Computed values

Within harmonic transition-state theory on optB88-vdW//rev-vdW-DF2, CCCC(C)O* dissociating to CCCCC* + O* on Al/Cu-terminated η2-CuAl(001) (b < c < a) (remark: the same calculation in rev-vdW-DF2 missed its lab check on barriers; the surface itself rearranges) is found to have a log10 of the rate constant of the forward reaction in s⁻¹ at 200 °C of 1.6, a log10 of the rate constant of the forward reaction in s⁻¹ at 300 °C of 3.7, a log10 of the rate constant of the forward reaction in s⁻¹ at 400 °C of 5.2 and a log10 of the reverse rate constant in s⁻¹ at 300 °C, per site at unit coverages of -6.0.